Calculations on LaTiSiO5 (C2/c, monoclinic) with r2SCAN+U yield a volume of 12.4 Å³/atom. With r2SCAN+rVV10, we obtain for La6As5S (C2/m, monoclinic) a bulk modulus of 74 GPa.